| Compound | Symmetry | Functional | net magnetization [Bohr magnetons per atom] |
|---|---|---|---|
| La₇O₄₈Sb₈ScTi₈ | P312, trigonal | DFT-HSE06 | 0.0 |
| BeGa₂O₄ | R3̄, rhombohedral | DFT-r2SCAN | 0.0 |
| Nb₂Se₄Tl₃ | R3̄m, rhombohedral | r2SCAN+rVV10 | 0.0 |
| Nb₂S₁₁Tl₄ | C2, monoclinic | DFT-r2SCAN | 0.0 |